Relaxed structures from a DFT study of these cases:
- an O vacancy with added F near the interface of amorphous HfO2 on amorphous SiO2
- an O vacancy near the interface of amorphous HfO2 on amorphous SiO2

They can include metastable forms and reference structures, such as a clean host or a free molecule. Learned potentials proposed many of the starting structures, and made any amorphous part.

A periodic cell (FHf40O149Si35, charge -1), relaxed in HSE06:
225
Lattice="11 0 0 0 11 0 0 0 24.3671" pbc="T T T"
O 7.025 3.701 0.042
Si 7.972 2.382 0.177
Hf 8.046 7.354 0.176
Hf 3.35 10.795 0.206
O 1.235 3.253 0.552
O 0.816 8.76 0.589
O 7.007 1.27 0.903
Hf 4.337 7.618 0.898
O 9.284 2.817 1.064
Hf 10.587 4.609 1.145
O 1.673 0.266 1.222
O 6.253 8.012 1.217
O 9.017 8.718 1.416
Hf 10.825 10.459 1.402
O 8.732 5.822 1.495
Hf 7.246 10.101 1.484
O 3.97 0.933 1.877
O 3.497 9.31 1.857
O 8.976 0.146 1.971
Hf 2.177 2.079 2.101
O 0.672 5.835 2.267
O 3.449 6.722 2.455
O 4.145 3.413 2.558
O 0.119 1.331 2.749
Hf 5.618 1.984 2.756
O 5.826 10.829 2.934
O 7.365 3.02 2.971
O 0.195 9.156 2.994
Hf 9.234 1.881 3.099
O 9.819 4.113 3.213
Hf 7.915 4.966 3.247
Hf 1.622 7.631 3.201
O 7.528 9.165 3.314
O 1.453 3.393 3.44
Hf 9.334 8.324 3.421
Hf 3.712 10.465 3.499
O 5.999 5.53 3.639
Hf 4.024 5.122 3.7
O 2.481 0.982 3.918
Hf 0.41 4.978 4.315
O 8.352 6.701 4.332
O 8.175 0.61 4.363
O 10.915 7.105 4.36
O 2.749 8.76 4.429
O 2.201 5.993 4.558
O 5.287 1.707 4.667
Hf 6.661 10.127 4.858
Hf 1.167 1.977 5.105
O 10.038 2.312 5.142
O 4.672 10.161 5.201
O 3.883 3.905 5.33
O 9.308 9.109 5.327
O 7.682 4.448 5.417
O 6.157 8.189 5.454
O 4.494 6.302 5.573
O 0.291 0.159 5.686
Hf 6.562 6.25 5.692
O 1.295 3.921 5.821
O 10.191 5.303 5.98
Hf 9.214 0.343 6.087
Hf 4.117 8.367 6.133
Hf 9.826 7.281 6.19
Hf 4.402 2.24 6.428
Hf 9.135 3.613 6.566
Hf 2.764 5.149 6.624
O 2.423 1.659 6.666
O 7.315 10.655 6.695
O 8.363 1.857 7.11
O 8.06 6.8 7.058
O 0.444 7.998 7.119
Hf 0.784 10.021 7.217
O 2.763 9.654 7.312
O 4.908 0.551 7.5
O 3.198 7.008 7.484
O 5.916 2.883 7.663
O 9.829 10.428 7.805
O 0.01 3.096 7.928
O 5.088 8.759 7.88
O 3.459 3.74 7.956
O 1.244 5.562 8.02
O 5.844 5.784 8.099
Hf 6.79 0.987 8.22
O 8.831 4.312 8.421
O 1.039 0.306 8.693
Hf 1.7 2.207 8.738
Hf 1.699 7.444 8.805
Hf 4.003 10.353 8.893
Hf 7.793 6.037 8.95
Hf 10.819 4.684 9.191
Hf 5.109 4.024 9.278
O 9.784 6.528 9.28
Hf 4.927 7.392 9.337
O 3.398 1.295 9.487
O 8.428 1.182 9.624
O 0.469 8.958 9.552
O 6.097 10.466 9.561
O 3.224 8.509 9.673
Hf 10.271 0.037 9.803
O 6.959 7.621 9.802
O 3.86 5.796 9.982
O 5.957 2.209 10.122
O 1.44 3.737 10.214
O 6.918 4.609 10.186
O 1.102 6.362 10.513
Hf 7.985 2.888 10.646
O 9.101 9.365 10.606
O 9.863 3.676 10.832
Hf 10.396 7.779 10.858
Hf 7.117 9.407 10.933
O 3.955 3.623 11.049
O 5.176 8.352 11.296
O 3.908 10.586 11.272
Hf 4.263 1.657 11.354
Hf 2.57 5.091 11.432
O 10.341 0.784 11.637
Hf 0.31 2.446 11.581
O 9.019 6.677 11.914
Si 4.22 9.308 12.197
O 7.243 10.916 12.161
O 2.329 1.751 12.304
O 7.739 2.477 12.508
O 0.329 8.056 12.558
O 1.01 4.136 12.925
O 5.358 1.548 12.988
O 3.45 5.892 13.041
O 7.292 8.227 12.991
O 2.964 8.677 13.008
Si 6.931 1.193 13.082
Si 8.423 7.075 13.33
O 5.203 9.728 13.452
Si 1.97 1.331 13.811
F 0.42 1.755 13.911
Si 0.068 7.613 14.069
Si 6.178 8.657 14.142
O 1.942 10.784 14.062
O 7.747 5.862 14.155
O 9.628 4.09 14.279
Si 0.224 4.509 14.316
O 9.479 7.797 14.338
Si 4.323 6.039 14.371
O 0.421 6.095 14.442
O 5.382 7.287 14.404
Si 2.342 9.272 14.386
O 7.424 0.89 14.595
O 5.068 4.612 14.617
O 2.84 2.128 14.867
O 1.042 8.531 14.966
Si 8.416 4.759 15.137
O 7.046 9.356 15.322
O 3.419 9.294 15.587
O 0.712 3.866 15.731
O 7.226 3.833 15.767
O 3.487 6.302 15.755
Si 7.652 10.827 15.757
Si 5.611 3.924 15.978
O 4.948 2.47 16.294
O 9.199 10.895 16.269
Si 3.407 2.004 16.38
O 9.153 5.466 16.394
O 0.284 1.454 16.813
O 3.105 0.523 16.912
O 6.823 0.264 17.066
Si 0.876 2.968 17.057
Si 3.362 9.948 17.056
O 5.075 4.833 17.229
Si 4.217 6.219 17.201
O 2.477 2.936 17.322
Si 10.003 0.671 17.449
O 5.337 7.358 17.448
O 4.756 9.841 17.779
Si 8.956 5.742 17.962
O 2.352 9.103 17.988
O 9.148 1.828 18.223
O 7.651 6.592 18.208
Si 6.166 10.382 18.221
O 3.107 6.509 18.342
O 0.147 3.497 18.411
O 10.219 6.557 18.526
Si 6.455 7.535 18.6
O 7.013 9.053 18.583
O 10.407 10.62 18.614
O 8.713 4.36 18.751
Si 9.688 3.125 19.042
Si 2.607 7.896 19.05
O 5.98 0.296 19.514
O 1.233 7.6 19.773
Si 10.688 7.242 19.904
O 5.908 7.114 20.065
Si 9.912 10.227 20.112
O 3.663 8.393 20.185
O 9.893 8.619 20.218
O 8.43 10.784 20.409
Si 7.034 0.529 20.694
O 9.679 2.893 20.656
O 7.22 2.114 20.801
O 10.484 6.191 21.119
Si 4.73 7.563 21.084
O 10.906 10.911 21.188
Si 8.371 2.881 21.629
O 3.931 6.293 21.679
O 7.819 4.349 21.986
O 6.363 10.968 22.034
O 5.418 8.508 22.224
Si 0.437 0.347 22.647
O 0.999 1.883 22.585
O 5.212 4.254 22.627
Si 10.666 6.595 22.684
O 1.025 7.532 22.653
O 2.607 4.122 22.765
Si 3.883 5.158 22.855
O 1.73 10.293 22.946
O 8.55 2.076 23.035
Si 6.161 9.721 23.007
Si 6.694 4.651 23.127
O 9.42 7.452 23.164
Si 2.001 2.8 23.496
O 6.784 6.176 23.55
Si 1.592 8.708 23.572
O 10.781 5.336 23.699
O 3.192 8.639 23.846
O 7.521 9.328 23.78
O 10.455 0.057 23.86
O 3.149 1.78 24.005
O 3.941 5.942 24.253
O 5.297 10.256 24.283
